Calculations on the band of the O-H stretch of OH bonded to Ga (one mode per cell) at the reacting site after the step O-H* + SiMe3(NMe2) → O-SiMe3* + HNMe2 on a-InGaZnO<sub>4</sub> terminated by OH at an areal density of 6.9 nm⁻² (1.2 nm² surface cell) with r2SCAN+rVV10 (remark: such values missed their lab check in r2SCAN+rVV10; one small patch, and a learned potential made the glass; the product may have lower forms) yield a harmonic wavenumber of 3797 cm-1, an anharmonic wavenumber (Morse estimate) of 3611 cm-1 and a harmonic wavenumber with D in place of H of 2764 cm-1. With r2SCAN molecular dynamics, we obtain for one impact of a neutral 25 eV H atom on single-layer WSe<sub>2</sub> nanosheet (incident along the normal, aimed at a point 0.1 Å from the highest W atom, on a line that passes 1.84 Å from Se at the top and 1.87 Å from Se at the top, slab at 0 K) (remark: one trajectory, not a mean) a kinetic energy of the atoms that stay (at the run's end, after 76 fs) of 0.30 eV, a gain in potential energy (at the run's end, after 76 fs) of 0.26 eV and an energy carried off by the damping that stands for the surrounding solid (at the run's end, after 76 fs) of 0.00 eV. Calculations on the S-As pair (S<sub>O</sub>–As<sub>Si</sub>) in alpha-quartz SiO<sub>2</sub> (charge 0, spin 1/2, about C1 symmetry, nucleus: S with 1 Si at 2.07 Å and 1 As at 2.34 Å, part of the defect and with the most spin) with PBEsol on HSE06 geometries (remark: the isotropic part lacks core polarization) yield an isotropic ³³S hyperfine coupling a of 19.4 MHz and an axial ³³S hyperfine coupling b (A∥ = a + 2b) of 45.6 MHz. Calculations on the Si adatom on Fe<sub>2</sub>P-structured Pd<sub>2</sub>Si(11-20) with Pd termination (bulk-terminated, minimum-surface-energy termination) with r2SCAN + transition-state theory with r2SCAN vibrations (remark: this method missed its lab check on pure metals' adatoms; the vibrations may not be converged with the k-points; a lower path may exist; no saddle was resolved above the path's highest minimum; the saddle point is unconfirmed; this ideal face wouldn't be stable in equilibrium; the crystal distorts easily, so it may depend on the cell; may be far off, as the crystal is nearly unstable) yield a log10 of the defect's own diffusion coefficient in cm²/s at 300 °C (across [001]) of -10.4, a log10 of the surface mass-transport diffusivity δD in cm³/s at 100 °C (across [001], stoichiometric crystal) of -32.4, a log10 of the surface mass-transport diffusivity δD in cm³/s at 300 °C (across [001], stoichiometric crystal) of -26.6 and a log10 of the surface mass-transport diffusivity δD in cm³/s at 400 °C (across [001], stoichiometric crystal) of -25.1. Calculations on the reaction O-Hf(C5H5)(NMe2)2* + H2O → O-Hf(C5H5)(NMe2)(OH)* + HNMe2 (co-reactant's ligand exchange; following O-H* + HfCp(NMe2)3 → O-Hf(C5H5)(NMe2)2* + HNMe2; the grafted Hf is bonded to two O and one OH of the surface) on hydroxylated monoclinic ZrO<sub>2</sub>(001) with 7.5 bridging OH/nm² (1.07 nm² supercell) with r2SCAN+rVV10 yield a length of the new Hf-O bond in the product of 1.95 Å. With HSE06 on r2SCAN+rVV10 geometries, we obtain for a bilayer of GaSe-type Ga2SeTe (Te-Ga-Ga-Se from the bottom) on SnSe2 in AbC BccB stacking (anion positions in capital letters, lowest plane first, strained to remove the lattice mismatch) (remark: not checked against measurements) a calculated band gap of 0.3 eV. Calculations on fluorine atoms inserted at random interstitial positions in Ta (space group No. 229) (N<sub>defects</sub>/N<sub>sites</sub> = 3.0/100) with PBEsol yield a shortest distance from F to the nearest F of 2.27 Å, a shortest distance from F to the nearest Ta of 2.05 Å and a shortest distance from Ta to the nearest Ta of 2.59 Å. Calculations on B on Si's site with added H near the interface of HfO2 on Si(001) (0.0 Å into the amorphous HfO2 from interface 1, the upper (001) face of Si against HfO2) with r²SCAN (remark: one site in one model; the passivant doesn't stay bonded at the defect; binding against interstitial H probably comes from the glass's unlike sites, not an attraction; not checked against measurements) yield a binding energy (positive if bound) relative to interstitial H 7.9 Å into the Si (Fermi level at mid-gap of Si) of 2.03 eV.